First-principles data

hexagonal SrCuSb (P63/mmc)
functional: r2SCAN
density: 5.79 g/cm³
energy above competing phases: -55 meV/atom
cohesive energy: 3.58 eV/atom

TlCuSn4Te5 (I-4)
functional: r2SCAN
density: 6.59 g/cm³
energy above competing phases: 54 meV/atom
cohesive energy: 2.96 eV/atom